DFT results

At the r²SCAN+rVV10 level, wurtzite AlN with Zn on 16.7% of the cation sites and Ta on 8.33% of the cation sites (stress-free, one quasi-random Al36Zn8Ta4N48 cell) shows a longitudinal sound speed along c at open circuit of 8.73 km/s.

At the DFT-PBEsol level, AlN (wurtzite), Sc content 33.3% of cation sites ((0001) film, biaxial strain ε = -2%, one quasi-random cation arrangement in an Al₃₂Sc₁₆N₄₈ cell) (remark: not checked against measurements) shows a longitudinal sound speed along c at open circuit of 8.93 km/s.

At the DFT (LDA) level, layer-ordered wurtzite GaN with Sc on 41.7% of cation sites, all in every second (0001) cation layer (supercell of Ga₂₈Sc₂₀N₄₈, σ_ij = 0 for all components) (remark: not checked against measurements) shows a longitudinal sound speed along c at open circuit of 7.08 km/s.

According to DFT-PBEsol, Mg and Zr co-doped wurtzite GaN (8.33% and 8.33% of cation sites, respectively) ((0001) film, biaxial strain ε = +2%, one quasi-random cation arrangement in a Ga₄₀Mg₄Zr₄N₄₈ cell) (remark: not checked against measurements) has a longitudinal sound speed along c at open circuit of 7.17 km/s.

At the DFT-PBEsol level, wurtzite ZnO ((0001) film at 0% biaxial strain) (remark: not checked against measurements) shows a longitudinal sound speed along c at open circuit of 6.37 km/s.

According to DFT (LDA), Zn and Hf co-doped wurtzite Al₀.₆₇Sc₀.₃₃N (2.08% and 2.08% of cation sites, respectively) (cell and ions relaxed to zero stress, single Al₃₀Sc₁₆HfZnN₄₈ SQS cell) has a longitudinal sound speed along c at open circuit of 8.15 km/s.

At the DFT (LDA) level, GaN (wurtzite), In content 16.7% of cation sites (cell and ions relaxed to zero stress, single Ga₄₀In₈N₄₈ SQS cell) (remark: not checked against measurements) shows a longitudinal sound speed along c at open circuit of 7.61 km/s.

At the DFT-r2SCAN level, Mg and Ge co-doped wurtzite AlN (8.33% and 8.33% of cation sites, respectively) (cell and ions relaxed to zero stress, single Al₄₀Mg₄Ge₄N₄₈ SQS cell) shows a longitudinal sound speed along c at open circuit of 10.49 km/s.

According to DFT-HSE06, Ga₀.₇₅Sc₀.₂₅N (wurtzite), La content 12.5% of cation sites (cell and ions relaxed to zero stress, single Ga₃₀Sc₁₂La₆N₄₈ SQS cell) (remark: not checked against measurements) has a longitudinal sound speed along c at open circuit of 6.57 km/s.

According to DFT-PBEsol, ZnO (wurtzite), Mg content 66.7% of cation sites ((0001) film, biaxial strain ε = -3%, one quasi-random cation arrangement in a Mg₃₂Zn₁₆O₄₈ cell) (remark: not checked against measurements) has a longitudinal sound speed along c at open circuit of 7.95 km/s.

According to DFT-PBEsol, wurtzite Ga₀.₇₅Sc₀.₂₅N with charge-compensating vacancies on 4.17% of cation sites and 4.17% of N sites (cell and ions relaxed to zero stress, single Ga₃₄Sc₁₂N₄₆ SQS cell) (remark: not checked against measurements) has a longitudinal sound speed along c at open circuit of 6.76 km/s.

At the r²SCAN+rVV10 level, ZnO (wurtzite), Mg content 58.3% of cation sites (cell and ions relaxed to zero stress, single Mg₂₈Zn₂₀O₄₈ SQS cell) (remark: not checked against measurements) shows a longitudinal sound speed along c at open circuit of 7.21 km/s.

At the DFT-HSE06 level, zirconium-doped wurtzite Zn₀.₆₇Mg₀.₃₃O (2.08% of the cation sites) with 2.08% compensating cation vacancies (cell and ions relaxed to zero stress, single Zn₃₀Mg₁₆ZrO₄₈ SQS cell) (remark: not checked against measurements) shows a longitudinal sound speed along c at open circuit of 6.33 km/s.

According to DFT-r2SCAN, titanium-doped wurtzite GaN (12.5% of the cation sites) with 4.17% compensating cation vacancies (cell and ions relaxed to zero stress, single Ga₄₀Ti₆N₄₈ SQS cell) (remark: not checked against measurements) has a longitudinal sound speed along c at open circuit of 7.61 km/s.

According to r²SCAN+rVV10, GaN (wurtzite), Yb content 4.17% of cation sites (cell and ions relaxed to zero stress, single Ga₄₆Yb₂N₄₈ SQS cell) (remark: not checked against measurements) has a longitudinal sound speed along c at open circuit of 7.73 km/s.

According to DFT (LDA), wurtzite Al₀.₇₅Sc₀.₂₅N in which Zn replaces 6.25% of the cations and 2.08% of the N sites are left vacant for charge compensation (cell and ions relaxed to zero stress, single Al₃₃Sc₁₂Zn₃N₄₇ SQS cell) has a longitudinal sound speed along c at open circuit of 8.71 km/s.